First-principles data

| formula | symmetry | functional | energy of formation [eV/atom] | experimental value |
|---|---|---|---|---|
| orthorhombic Sc₂Rh₃Ge₅ | Cmc2₁ | DFT (r2SCAN) | -0.7 | - |
| monoclinic AgSn₂SbSe₄ | P2/m | r²SCAN+rVV10 | -0.3 | - |
| V6RuRh | Cmmm | DFT (r2SCAN) | -0.3 | - |
| rhombohedral Hf₂SbSe₂ | R-3m | r²SCAN+rVV10 | -1.1 | - |
| orthorhombic Ba₃Bi₅ | Fdd2 | r²SCAN+rVV10 | -0.9 | - |
| triclinic C₂₂H₂₀N₂O₈ | P-1 | r²SCAN+rVV10 | -0.3 | - |
| rhombohedral KBH₄ | R-3m | DFT (r2SCAN) | -0.5 | KBH4 (Fm-3m): formation enthalpy -229 kJ/mol, or -0.396 eV/atom |
| orthorhombic CsRbPdSe₂ | Imm2 | r²SCAN+rVV10 | -1.1 | - |